DFT results

## Sn₃PbPd₂ (space group Fmm2, No. 42)
r2SCAN results
shear elastic modulus: 27 GPa
Young's modulus: 74 GPa